- rhombohedral FrIBr₂ [#166]: r2SCAN+rVV10 density of states effective mass for electrons 2.1 m0, effective conduction band density of states (300 K) 7.6e+19 cm⁻³, energy offset of the second conduction band from the first 3.23 eV, mh* 1.6 m0, m*_DOS,h 4.0 m0, effective density of states for holes at T = 300 K 2e+20 cm⁻³
- trigonal WFeP₈ [#163]: r²SCAN electronic DOS at the Fermi energy 0.16 per eV per atom
- MgIn5Ga [P4/mmm]: r²SCAN number of 4p electrons per gallium atom in filled states 2.0, mean energy of the filled gallium 4p states measured from the Fermi level -3.64 eV
- orthorhombic LaPtAg [#62]: r²SCAN shear elastic modulus 29.9 GPa, Young's modulus (Y) 81.1 GPa, Poisson's ratio 0.35, mass density 10.8 g/cm3, K 92.9 GPa, universal anisotropy index (5G_V/GR + KV/KR − 6) 0.27
- orthorhombic Ti₂IrZn₂ [#65]: r²SCAN ΘCW 352 K
- tetragonal TiAu₄Zn₃ [#123]: r²SCAN shear elastic modulus 23.2 GPa, Young's modulus (Y) 65.8 GPa, Poisson's ratio 0.42, mass density 13.4 g/cm3, K 138 GPa, universal anisotropy index (5G_V/GR + KV/KR − 6) 11
- orthorhombic Yb(CO₃)(OH) [#19]: r²SCAN density of states effective mass for electrons 23 m0, effective conduction band density of states (300 K) 2.8e+21 cm⁻³, spacing of the two lowest conduction bands in the spin channel of the CBM 0.00 eV, mh* 12 m0, m*_DOS,h 10 m0, effective density of states for holes at T = 300 K 8.5e+20 cm⁻³
- triclinic C₅H₇N₃O₂ [#2]: r2SCAN+rVV10 number of 2p electrons per nitrogen atom in filled states 3.1, VBM-referenced center of mass of the occupied N 2p partial DOS -3.62 eV